HISS gives the (010) surface of Ag4Al3 in Cm (4.4 Å film) (remark: doubtful: it includes the strain energy of another functional's geometry) an E_surf of 1.02 J/m2.

DFT-r2SCAN gives Fe substituting for Ni in ZrNi4Cu in F-43m (1 in 16) a DOS within ~0.4 eV of E_F of 0.601 states/eV per atom, a spin polarization near the Fermi level of -17.41 %, a cell spin magnetic moment of 4.987 μ_B and a highest spin magnetic moment among all atomic sites of 2.874 μ_B.

r2SCAN+D3(BJ) gives Y3Ga2Sn2 in C2/m, No. 12 a heat of formation of -0.82 eV per atom.

DFT-r2SCAN gives an arsenic-for-tin substitution (site 2 of 4) in Sn4Ge3Si3 in Imm2, No. 44 (12.5% As substitution) (remark: doubtful: the average over energy may be far from the value at the Fermi level itself, and can even change the other way) a DOS within ~0.4 eV of E_F of 0.220 states/eV per atom.

DFT-PBEsol gives a silicon-for-arsenic substitution (next to 1 B) in In3B2P2As3 in Cm, No. 8 (1/9 substitution) (remark: doubtful: it relaxed to a cell whose proportions differ from the given one's by over 8%) a substitutional energy of 0.60 eV.

DFT-PBEsol gives IrNiSi4 in R-3m, No. 166 a heat of formation of -0.49 eV per atom.

DFT-r2SCAN predicts that Sc4RhCu2Ga in R-3m, No. 166 has a volume of 17.3 Å³/atom.

DFT-PBEsol predicts that a neutral copper vacancy defect in CuCrO4 in C2/c, No. 15 (36-atom supercell) has an average displacement of first-nearest-neighbor atoms away from the defect site of 0.205 Å and a maximum host-atom displacement of 0.308 Å.

MACE-MPA-0 (machine-learned potential) predicts that La6As2SbBi2P in C2/m, No. 12 has a compression modulus of 53 GPa.

DFT-HSE06 gives the (001) surface of SrPd4In6 in I-42m, No. 121 (10.0 Å slab) (remark: doubtful: it includes the strain energy of another functional's geometry) an E_surf of 1.05 J/m2.

DFT-r2SCAN predicts that ZrIrGe in Pnma has a compression modulus of 200 GPa.

MACE-MPA-0 (machine-learned potential) gives Co6Si3Ge in Cm, No. 8 an aggregate shear-wave velocity V_S of 3.351 km/s and a θ_D from the mean sound velocity of 489.0 K.